Calculated properties

r²SCAN gives Fe substituting for Zn in InGaZnO4 (R3m) (1 in 4) (remark: doubtful: the moment doesn't fit the electron count, so bands are partly filled on this k-mesh) a calculated widest gap near the Fermi level of 1.245 eV and a calculated gap between filled and empty levels of 0.000 eV. As measured, undoped InGaZnO4 (phase not stated) has a band gap of 3.4 eV.
SevenNet-l3i5 (machine-learned potential) gives Y7ScSi8 (Pmm2) (middle pair) an interaction energy of the pair (negative for attraction) of -0.021 eV.
r²SCAN gives the (110) Cs2AgFeCl6 double perovskite surface (slab thickness = 10.7 Å) (remark: not the ground state) an electron affinity of 5.46 eV.
PBEsol predicts that Pb incorporated on the Pd sublattice (site 2 of 2) in D022 Pd3In (1 in every 24 substituted) has a density of states within about 0.4 eV of the Fermi level of 0.477 states/eV per atom.
BEEF-vdW gives Sr2CuPAs (Cmc21) (remark: doubtful: it includes the strain energy of another functional's geometry) a formation energy of -0.83 eV/atom.
HISS predicts that La2Pd3CuAl4 (P-4m2) has a density of states within about 0.4 eV of the Fermi level of 0.568 states/eV per atom.
HSE03 gives the (100) Nb5Sn surface (Cmmm) (slab thickness = 6.9 Å) a calculated band gap of 0.00 eV.
PBEsol gives Rh incorporated on the Co sublattice in Cr2Co (I4/mmm) (1 in every 9 substituted) a lattice constant a of 2.432 Å, a lattice constant c of 11.08 Å, a mean distance from the doped site to its 12 nearest neighbours of 2.490 Å and a change in volume per atom of 1.565 %.
PBEsol gives V4WIr5 (P4/mmm) a volume of 13.7 Å³/atom.
r²SCAN predicts that a thin film exposing the (001) face of WNiSi (thickness t ≈ 10 Å (ordered-cell indices), Ti substitution at the outermost W sites) has a density of states within about 0.2 eV of the Fermi level of 0.710 states/eV per atom.
PBEsol gives Au3AgSn2 (Cmcm) a density of states within about 0.4 eV of the Fermi level of 0.373 states/eV per atom.
HSE06 predicts that N incorporated on the O sublattice (next to 2 Cu) in Ba2CuO3 (Immm) (1 in every 15 substituted) (remark: doubtful: it includes the strain energy of another functional's geometry) has a substitution energy of 3.87 eV.
PET-OMAD-S+D3(BJ) (machine-learned potential) gives Cs2GeBr6 (Fm-3m) a shear modulus (Hill average) of 10.17 GPa, a Young's modulus (Hill average) of 25.56 GPa, an elastic constant C11 of 26.33 GPa, an elastic constant C12 of 13.11 GPa, an elastic constant C44 of 13.57 GPa and a Poisson's ratio (Hill average) of 0.257.
r²SCAN predicts that Pd6Pt2ZnCd3 (I4mm) has an elastic Debye temperature of 269.8 K.
optB88-vdW predicts that a neutral Co-on-Sn antisite defect in Zr3CoAl3Sn2 (P31m) (27-atom supercell, elemental reference states) (remark: doubtful: it includes the strain energy of another functional's geometry) has a formation energy of -0.32 eV.
r2SCAN+D3(BJ)-ATM predicts that a neutral Nb interstitial in AsNbO4 (P-1) (36-atom cell) has a net spin moment of the cell of 1 μB and a largest spin moment on one atom of 0.532 μB.
PBEsol predicts that Ag2CdGeSe2Te2 (Fmm2) has a lattice constant a of 8.517 Å, a lattice constant b of 8.755 Å, a lattice constant c of 12.18 Å, a density of 5.954 g/cm³, a mean distance to the nearest neighbour of 2.546 Å and a shortest distance between two atoms of 2.427 Å.
MVS gives the (11-20) La2PAs surface (R-3m) (slab thickness = 4.3 Å) an electron affinity of 2.26 eV.
r²SCAN gives a neutral Fe-on-Au antisite defect in Sc2FeAu (P4/mmm) (periodic cell with 32 atoms) (remark: doubtful: the cells may be in different spin or electronic states, so their differences needn't come from the stated change) a mean outward shift of the defect site's first shell of neighbours of -0.064 Å and a largest shift of a host atom of 0.215 Å.
LDA predicts that the (10-11) Sb3Te2 surface (R-3m) (slab thickness = 10.9 Å) has a work function of 4.96 eV.
TM gives a neutral Al-site vacancy in BaCaCuAl (R3m) (periodic cell with 28 atoms) a density of states within about 0.4 eV of the Fermi level of 0.930 states/eV per atom.
HSE06 gives Nb incorporated on the Hf sublattice in AlB2-type HfB2 (P6/mmm) (1 in every 8 substituted) a substitution energy of 0.82 eV.
r2SCAN+rVV10 predicts that the (110) TaMnFeSn surface (F-43m) (slab thickness = 10.7 Å) has a net magnetic moment of 1.19 μB/atom.
PET-OMat-S (machine-learned potential) predicts that Br incorporated on the P sublattice in wurtzite GaP (1 in every 18 substituted) has a substitution energy of 1.24 eV.
PBEsol predicts that the (110) AgHS surface (Ama2) (slab thickness = 8.6 Å) has an ionization energy of 5.32 eV.
r²SCAN gives a neutral Zn-site vacancy (9-fold site) in SrMg6Zn4 (P-6m2) (periodic cell with 33 atoms) a mean outward shift of the defect site's first shell of neighbours of -0.026 Å and a largest shift of a host atom of 0.247 Å.
PBEsol gives Yb3GdCu8 (P-4m2) (remark: 4f moments left out) a density of states within about 0.4 eV of the Fermi level of 0.695 states/eV per atom, a spin polarisation near the Fermi level of -15.39 % and a largest spin moment on one atom of 6.839 μB.
r²SCAN gives CdO (Pmmn) (remark: doubtful) a lattice constant a of 3.746 Å and a lattice constant b of 11.39 Å.
PET-OMat-S (machine-learned potential) gives the (101) Hf2Co2Au surface (P4/mbm) (slab thickness = 10.2 Å) a surface energy of 1.81 J/m2.
MACE-MPA-0 (machine-learned potential) predicts that V3W5 (P4/mmm) has an elastic constant C44 of 76.98 GPa, a Poisson's ratio (Hill average) of 0.356, a longitudinal speed of sound in a polycrystal of 5.463 km/s, a transverse speed of sound in a polycrystal of 2.580 km/s and an elastic Debye temperature of 349.4 K.
PBEsol gives ZnV2O4 (R3m) a density of states within about 0.4 eV of the Fermi level of 0.522 states/eV per atom, a spin polarisation near the Fermi level of 84.02 % and a largest spin moment on one atom of 1.593 μB. Measurements on ZnV2O4 (spinel) find an ordered moment of 0.6 μB (for V, approximate, below Néel temperature).
HSE06 predicts that Ba6NO3F2 (C2/m) has a density of states within about 0.4 eV of the Fermi level of 0.182 states/eV per atom.